Computed values

formula, symmetry, case, functional, E_ads(H) from RPBE [eV]
ScZr6N8, Fm-3m, (100) surface, RPBE, -0.62